First-principles data

When GaAgCl3Br in P1, no. 1 is calculated with r2SCAN, the E_form is -1.08 eV/atom.
When Mo2ReNbSe8 in Pmm2, no. 25 (-1.5% biaxial strain in the (010) plane) is calculated with HSE06, the DOS near EF (about ±0.4 eV) is 0.303 states/eV per atom.
When InAl2NP2 in Imm2 is calculated with r2SCAN+rVV10 (remark: doubtful: it includes the strain energy of another functional's geometry), the E_form is -0.69 eV/atom.
When Mo2IrRh in P4/mmm is calculated with r2SCAN, the volume is 14.6 Å³ per atom.